PBE0 predicts that monoclinic CaCdSi2O6 (C2/c) (on the lattice of CaZnSi2O6) has a theoretical band gap Eg of 6.57 eV.